Crystal	Space group	System	Theory	Remark	Result
RuAl	Pm$\bar{3}$m	vacancy-assisted Cd migration, on Al's site, paired with a vacancy of Al	r2SCAN meta-GGA	not checked against measurements; a structure wasn't relaxed in its final electronic state; an upper bound; activation energies built on it missed their lab check	E$_m$ (3D) 3.69 eV; highest transition-state energy among the impurity hops, referenced to the ground-state impurity–vacancy complex 3.67 eV
decomposition of SiH$_3$CH$_3$* to SiH$_2$CH$_3$* + H* over silicon-terminated CoSi$_2$(111) with preadsorbed cobalt (5.4 atoms/nm²)	-	1.12 nm² cell	rev-vdW-DF2	the saddle has no imaginary mode on a rigid slab	silicon-hydrogen distance in the activated complex (bond being broken) 2.18 Å; net atomic Bader charges summed over the adsorbate in the transition state -0.04 e; ZPVE correction to the forward barrier height -0.01 eV
H-terminated Si$_{0.5}$Ge$_{0.5}$(100)-(2×1) (one H per dimer atom)	-	Cl atom (in Cl3Ti; bonded to Ti; one of 3 alike) of the adsorbed product of the step Si-H* + TiCl4 → Si-TiCl3* + HCl, coverage 0.82 per nm²	r2SCAN on r2SCAN+rVV10 geometries	one random arrangement of the alloy; the product may have lower forms	Cl Bader charge (ground state) -0.54 e; spread of initial-state Cl 2p3/2 binding-energy shifts over like sites (maximum minus minimum) 0.05 eV
amorphous In-Ga-Zn oxide (In:Ga:Zn = 3:1:1)	-	In atom (bonded to 5 O; 2.68 Å from the defect) at interstitial H (charge -1; as a hydroxyl; nearest metals In at 2.4 Å, In at 2.7 Å, In at 2.7 Å, In at 3.0 Å and Ga at 3.2 Å)	LAK on r2SCAN geometries	such values missed their lab check, which had only other elements; a learned potential made the glass; the structure isn't a minimum in HSE06; it may ionize in a larger cell; metals trap two of the electrons, and in HSE06 such forms are almost never as stable as charge +1	¹¹⁵In quadrupole coupling C_Q (eQV_zz/h) 255 MHz